Computed values

1. K2GdCuMo2O10 (space group P-1, no. 2), compare: mixture: PBEsol volume calculated with the PBEsol functional 15.13 Å3/atom, E_f (PBEsol) -2.099 eV per atom, maximum local magnetic moment (PBEsol) 6.80 μ_B